crystal  functional  remark  index of refraction (n) for 633 nm light
Sn₀.₅₈Zn₀.₃In₀.₁₂O₁.₆₄ glass  r2SCAN with HSE06's shift  a learned potential made the glass  2.087